Computed values

HSEsol predicts that Mg2STe in P-4m2 (remark: doubtful: it includes the strain energy of another functional's geometry) has a relative energy vs. I-42d ordering of 26.14 meV/atom.

RPA@r2SCAN gives Al2PSb in Fdd2 (I-4 order) a relative energy vs. I-42d ordering of 0.024 meV/atom.

AM05 gives AgAlSe2 in Cm (remark: doubtful: it includes the strain energy of another functional's geometry) a relative energy vs. I-42d ordering of 169.8 meV/atom.

DFT-PBEsol predicts that MgGeP2 in Cm has a relative energy vs. I-42d ordering of 147.7 meV/atom.

TPSSh predicts that CdSnAs2 in Pmm2 (remark: doubtful: it includes the strain energy of another functional's geometry) has a relative energy vs. I-42d ordering of 22.46 meV/atom.

SevenNet-0 (machine-learned potential) predicts that CuGeP2 in Pmm2 has a relative energy vs. I-42d ordering of -4.339 meV/atom.

r2SCAN0 predicts that InAlBi2 in Amm2 (remark: doubtful: it includes the strain energy of another functional's geometry) has a relative energy vs. I-42d ordering of 8.684 meV/atom.

sX-LDA gives ZnGeP2 in Pmn21 (remark: doubtful: it includes the strain energy of another functional's geometry) a relative energy vs. I-42d ordering of 72.78 meV/atom.

DFT (LDA) gives AgAlS2 in Ama2 (remark: doubtful: it includes the strain energy of another functional's geometry) a relative energy vs. I-42d ordering of 99.29 meV/atom.

AM05 predicts that MgZnSe2 in Aem2 (remark: doubtful: it includes the strain energy of another functional's geometry) has a relative energy vs. I-42d ordering of 0.072 meV/atom.

DFT-PBEsol gives Ta2Co2AlAs in Pmm2 a relative energy vs. I-42d ordering of 3.951 meV/atom.

vdW-DF-C09 gives LiAlO2 in I-42d (I-4 configuration) a relative energy vs. I-42d ordering of 0.000 meV/atom.